Simulation summary

PBEsol run on Ca-doped SrTiO3 perovskite (4 Ca replacing Sr per 8 f.u.), one quasi-random cell, (001) film clamped to the lattice of LaNiO3, space group Pm, pseudocubic axes a ≤ b (remark: not checked against measurements; the perovskite cell's tilts and polarity may come from its cation order; for one orientation of the dopants) finished: average cation–anion–cation bond angle between linked octahedra = 160.0 °
RPBE//rev-vdW-DF2 run on tantalum trialuminide in I4/mmm, (102) surface, axes: 3.8 × 3.8 × 8.6 Å (remark: not checked against measurements) finished: E_vac − E_F = 4.07 eV; vs observed: Al3Ta (phase not stated): work function = 3 eV (1500 K, approximate)
HSE06+D3(BJ)//r2SCAN+rVV10 run on single Ta adatom on α-cristobalite SiO2(101) with 4.9 F per nm², non-reacted adsorption configuration (remark: the same calculation in r2SCAN+rVV10 missed its lab check; rests on an intact structure that is metastable against reacting with the surface) finished: binding energy relative to the free atom (positive = bound) = 0.39 eV
HSE06 on r2SCAN geometries run on a-InZnO (In:Zn = 1:3), Zn atom (bonded to 4 O; 2.50 Å from the defect) at an O vacancy holding one H (charge -1; as H on metal; the missing O was bonded to 1 In and 3 Zn; nearest metals Zn at 1.5 Å, Zn at 2.0 Å, Zn at 2.1 Å, In at 2.1 Å and In at 3.5 Å) (remark: such values missed their lab check; a learned potential made the glass; it may ionize in a larger cell; metals trap two of the electrons, and in HSE06 such forms are almost never as stable as charge +1; the sign means little, as η is near 1) finished: electric quadrupole interaction constant C_Q(⁶⁷Zn) = 20.0 MHz
scalar-relativistic ωB97M-V run on an isolated pair of neutral Sc and Ni atoms, lowest electronic state found, relative to the separate atoms (remark: not checked against measurements) finished: E_int at R = 1.1 Å = 35.89 eV, E_int at R = 1.2 Å = 20.56 eV, E_int at R = 1.3 Å = 11.31 eV, E_int at R = 1.4 Å = 5.821 eV, E_int at R = 1.5 Å = 2.654 eV, E_int at R = 1.6 Å = 0.854 eV
HSE06 on r2SCAN geometries run on a-InGaZnO4, O atom (neighbours Zn at 2.09 Å (which has 4 O), In at 2.10 Å (4 O), In at 2.29 Å (6 O), In at 2.34 Å (6 O); H at 2.17 Å; 2.17 Å from the defect) at interstitial H (charge 0; as H on metal; nearest metals Zn at 1.7 Å, In at 2.1 Å, In at 2.7 Å, In at 3.1 Å and Ga at 3.3 Å) (remark: a learned potential made the glass; the structure isn't a minimum in HSE06; this form is never the stable one in HSE06) finished: atomic s spin population ρ_s in the PAW sphere = 0.008 electrons, p-orbital spin population in the atom's PAW sphere = 0.180 electrons
rev-vdW-DF2 run on cyclo[CH2CH2CH2CHCH] adsorbed on Si-terminated ZrSi2(021) (axes c < a < b) (remark: this method missed its lab check) finished: surface binding energy of the adsorbate, E_b (negative if bound) = -1.32 eV, energy of formation from CH4(g) and H2(g) = 3.49 eV
r2SCAN+rVV10 run on adsorbate-free W(110), surface W atom (bonded to 10 W, and to Cl of the adsorbate; level with the adsorbate-free surface's top heavy atom; one of 8 alike) beside the adsorbed product of the step MoCl4* → MoCl3* + Cl* (earlier: MoCl5 dissociates at its bond to Cl), at a coverage of 0.88/nm² (remark: the product may have lower forms) finished: shortest W–W bond = 2.66 Å, longest W-W bond distance = 3.23 Å, W(surface)-Cl(adsorbate) bond distance = 2.57 Å
PBEsol on HSE06 geometries run on diamond cubic silicon in Fd-3m, substitutional Zn atom next to F at an interstitial site (Zn_Si–F_i), charge +1, spin 1, about Cs symmetry, nucleus: Si with 4 Si at 2.34 to 2.36 Å, 6.81 Å from the atom with the most spin, mean of 2 alike (remark: the ground state is unsure; not fully relaxed; sensitive to the k-mesh) finished: net spin within the atom's Voronoi cell = 0.030 electrons
detailed balance with unit sticking on r2SCAN+rVV10//rev-vdW-DF2 run on HiPr-amd adsorbed on Al/Co-terminated CoAl(110), HiPr-amd: N,N'-diisopropylacetamidine (remark: the same calculation in rev-vdW-DF2 missed its lab check on binding energies; the program warned about an electronic state; the slab's lower magnetic state isn't used) finished: log10 k_des(200 °C) in s⁻¹ = 0.3, log10 k_des(300 °C) in s⁻¹ = 3.8, log10 k_des(400 °C) in s⁻¹ = 6.3
optB88-vdW//r2SCAN+rVV10 run on clean copper (111) surface, reaction HfCpCl3 → HfCl3* + C5H5* (HfCpCl3 = trichloro(cyclopentadienyl)hafnium) at a full inhibitor layer of acetylacetone (enol) (bound by Hacac → C5H7O2* + ½ H2; 2.7 per nm²), 1.48 nm² supercell (remark: not checked against measurements; includes a rearrangement of the surface; the inhibitors move aside, over an unknown barrier) finished: ΔE_r for forming the adsorbed products from the non-interacting reactants = -1.26 eV
LAK with a full core hole on r2SCAN geometries run on amorphous In-Ga-Zn oxide (In:Ga:Zn = 2:2:1), O atom (of a hydroxyl; neighbours In at 2.17 Å (which has 6 O), In at 2.24 Å (6 O), In at 2.28 Å (6 O); H at 0.988 Å; 0.99 Å from the defect) at interstitial H (charge +1; as a hydroxyl; nearest metals In at 2.3 Å, Ga at 2.6 Å, In at 2.6 Å, In at 2.7 Å and Ga at 2.9 Å) (remark: such values missed their lab check; a learned potential made the glass) finished: defect-induced shift of the same atom's O K-edge onset = 2.01 eV, O K-edge XANES centroid shift (same atom, with defect minus without) = 1.03 eV
rev-vdW-DF2 run on HCl on Si-terminated NiSi2(111) finished: internal Cl-H bond length of the adsorbate = 1.31 Å
ωB97X-D3(BJ) run on homogeneous gas reaction in which RhCl(PF3)2 and BH3 swap ligands to yield RhH(PF3)2 and BH2Cl finished: reaction entropy change ΔS at 298 K and a pressure of 1 bar = 19.2 J/(mol K), change in zero-point energy on reaction = 0.5 kJ/mol
ωB97M-V/C-PCM//B3LYP-D4 run on aqueous-phase hydrolysis of the Si-C linkage by H3O⁺ in the Si(OH)3-CH3 cluster representing a low-κ organosilicate dielectric, 1 M etchant, +3 explicit H2O, dissociative route (remark: this method missed its lab check; the change with temperature is unreliable; probably too high, as the hydronium must stay beside the bond) finished: per-bond log10 TST rate (rate in s⁻¹) for 1 M etchant at T = 80 °C = -14.4, per-bond log10 TST rate (rate in s⁻¹) for 1 M etchant at T = 160 °C = -11.2
r2SCAN+rVV10 run on monoclinic (P21/c) HfO2 with Gd on 12.5% of the cation sites, Ti on 6.25% of the cation sites and compensating vacancies on 3.12% of the O sites, stress-free, one quasi-random Hf26Gd4Ti2O62 cell (remark: not checked against measurements) finished: arithmetic mean of the Voigt and Reuss bulk moduli = 158 GPa, polycrystalline shear modulus in the Hill approximation = 89 GPa